First-principles data

At the rev-vdW-DF2 level, a neutral Ta vacancy in Hf3Ta2Ge3 [P63/mcm] (32-atom cell, from the pure elements) (remark: doubtful: it includes the strain energy of another functional's geometry) shows a formation energy E_f of 1.4 eV.
According to PBEsol+SOC, Mn(B) in c-BN (1 in 27) (remark: doubtful: differences from other cells or methods may come from unequal k-meshes, smearings or other settings) has a largest on-site spin moment of 3.238 μB.